Simulation summary

## iron cluster (n = 4) on a bare NiAl(110) substrate, energetically best mounded or standing shape
r2SCAN+rVV10 results
r_min(Fe-Fe) within the cluster: 2.33 Å
d_min(Ni_surf): 2.36 Å
net Bader charge of the cluster: -0.08 e
net Hirshfeld spin moment of the cluster: 12.5 μB
adhesion energy relative to the free cluster frozen in its supported geometry (positive = bound): 7.02 eV

## 4-atom iron cluster supported on β-Si3N4(10-10) bearing 4.5 NH2 and 4.5 NH per square nanometre, energetically preferred flat adsorption geometry
r2SCAN+rVV10 results
remark: the flat form may be barely stable, or a saddle; the flat form isn't level
r_min(Fe-Fe) within the cluster: 2.25 Å
d_min(N_surf): 2.08 Å
net Bader charge of the cluster: 0.09 e
net Hirshfeld spin moment of the cluster: 12.0 μB
adhesion energy relative to the free cluster frozen in its supported geometry (positive = bound): 2.76 eV

## Fe_n (n = 3) on O-precovered W(110) (½ ML O in threefold hollows, 2×1 periodicity), minimum-energy geometry found, adsorbate–surface reaction allowed
r2SCAN+rVV10 results
remark: it reacts with the surface, and a lower structure may well be missing
r_min(Fe-Fe) within the cluster: 2.54 Å
d_min(O_surf): 1.81 Å
net Bader charge of the cluster: 1.80 e
net Hirshfeld spin moment of the cluster: 2.7 μB
adhesion energy relative to the free cluster frozen in its supported geometry (positive = bound): 8.34 eV

## 3-atom Fe cluster on bare NiSi(010) (Pnma setting, b the shortest axis), minimum-energy geometry found, adsorbate–surface reaction allowed
r2SCAN+rVV10 results
remark: may include a change of the surface itself; it reacts with the surface, and a lower structure may well be missing; the thin slab distorts; the surface is metastable, as it has a lower form
r_min(Fe-Fe) within the cluster: 2.44 Å
d_min(Si_surf): 2.28 Å
net Bader charge of the cluster: 0.64 e
net Hirshfeld spin moment of the cluster: 7.7 μB
adhesion energy relative to the free cluster frozen in its supported geometry (positive = bound): 12.20 eV